Compound, Space group, Functional, Remark, Heat of formation [eV atom⁻¹]
ordered TaRuSi0.5Ge0.5, "Pm, No. 6", r²SCAN, -, -0.2
ZnHg2S3, Cc, GGA-PBEsol, -, -0.4
LaSe5 (lanthanum selenide), "Cmcm, No. 63", HSE06+D3(BJ), doubtful: it includes the strain energy of another functional's geometry, -0.7
Sr5N2Se2, "C2/m, No. 12", r²SCAN, -, -1.4
Ba4W2SO7, C2/m, GGA-PBEsol, -, -2.3
Ba6Cu5O15 (barium copper oxide), "R32, No. 155", GGA-PBEsol, -, -1.6
ZrNiSi3 (zirconium nickel silicide), "Cmmm, No. 65", r²SCAN, -, -0.6
ordered ZrS0.2Se0.8Te, "P3m1, No. 156", r2SCAN+rVV10, -, -1.3
CoRuZrSi2 (cobalt ruthenium zirconium silicide), "F222, No. 22", GGA-PBEsol, -, -0.8
BeAu2F4 (beryllium gold fluoride), "I-42m, No. 121", PBEsol+D3(BJ), doubtful: it includes the strain energy of another functional's geometry, -1.3
Pd-Ga-Bi compound Pd8Ga2Bi, "C2/m, No. 12", SevenNet-0 (machine-learned potential), -, -0.4
Hg-Ga-Bi compound Hg2GaBi5, "Cm, No. 8", BEEF-vdW, doubtful: it includes the strain energy of another functional's geometry, 0.2
PdAl2F8 (palladium aluminum fluoride), "C2/m, No. 12", vdW-DF3-opt1, doubtful: it includes the strain energy of another functional's geometry, -2.6
Zr2Nb4Mo2Si3Ge, C2, GGA-PBEsol, -, -0.5
Zr4TaC4 (zirconium tantalum carbide), "I4/m, No. 87", PET-OMAD-S (machine-learned potential), -, -0.9
In3GaGe4O14, R-3m, GGA-PBEsol, -, -1.7